Task: estimate the PBEsol result for Ba2CuO2Cl (space group R-3m).
Answer: polycrystalline shear modulus in the Voigt-Reuss-Hill approximation 15.33 GPa, E_VRH 41.59 GPa, C11 75.53 GPa, C12 41.92 GPa and C13 34.06 GPa

Task: estimate the SevenNet-0 (machine-learned potential) result for RbO3I (space group R3m).
Answer: polycrystalline shear modulus in the Voigt-Reuss-Hill approximation 12.25 GPa, E_VRH 30.39 GPa, C11 41.34 GPa, C12 13.66 GPa, C13 10.72 GPa and C33 27.37 GPa

In experiments on Tc (P63/mmc), the shear modulus is 123 GPa (hcp, polycrystal, 298 K) and the Young's modulus is 322 GPa (hcp, polycrystal, 298 K).
Task: estimate the PET-OMAD-S (machine-learned potential) result for hcp Tc (space group P63/mmc).
Answer: polycrystalline shear modulus in the Voigt-Reuss-Hill approximation 103.5 GPa, E_VRH 276.0 GPa, C11 396.9 GPa, C12 230.8 GPa, C13 191.3 GPa and C33 464.2 GPa

Task: estimate the PET-MAD-S 1.6 (machine-learned potential) result for VWCN (space group R3m).
Answer: polycrystalline shear modulus in the Voigt-Reuss-Hill approximation 118.2 GPa, E_VRH 310.0 GPa, C11 432.2 GPa, C12 208.7 GPa, C13 188.3 GPa and C33 432.2 GPa

Q: What does PET-OMAD-S (machine-learned potential) give for BaSrCd4As4 (space group C2/m)?
A: The polycrystalline shear modulus in the Voigt-Reuss-Hill approximation is 27.44 GPa, the E_VRH is 69.42 GPa, the highest Γ-point phonon frequency of the simulation cell is 177.2 1/cm, the excess enthalpy over a mechanical mixture of P-3m1 BaCd2As2 and P-3m1 SrCd2As2 is 4.037 meV atom⁻¹, the Hill-averaged Poisson ratio is 0.265 and the polycrystalline longitudinal sound velocity is 3.710 km s⁻¹.

Task: estimate the PET-OMat-S (machine-learned potential) result for HfZrN2 (space group R3m).
Answer: polycrystalline shear modulus in the Voigt-Reuss-Hill approximation 74.25 GPa, E_VRH 195.8 GPa, C11 290.6 GPa, C12 129.1 GPa, C13 118.9 GPa and C33 301.0 GPa

As measured, GaAs (F-43m) has a shear modulus of 48.7 GPa, a Young's modulus of 116 GPa, a C11 of 119 GPa (300 K), a C12 of 53.8 GPa (zinc blende, 300 K) and a C44 of 59.4 GPa (zinc blende).
Q: What does PBEsol give for zincblende gallium arsenide (space group F-43m)?
A: The polycrystalline shear modulus in the Voigt-Reuss-Hill approximation is 43.20 GPa, the E_VRH is 107.3 GPa, the C11 is 109.5 GPa, the C12 is 49.29 GPa and the C44 is 55.06 GPa.

Task: estimate the PBEsol result for Hf4C3N (space group Pm-3m).
Answer: polycrystalline shear modulus in the Voigt-Reuss-Hill approximation 207.2 GPa, E_VRH 493.4 GPa, highest Γ-point phonon frequency of the simulation cell 594.9 1/cm, excess enthalpy over a mechanical mixture of Fm-3m HfC and Fm-3m HfN -50.40 meV atom⁻¹, Hill-averaged Poisson ratio 0.191 and polycrystalline longitudinal sound velocity 6.402 km s⁻¹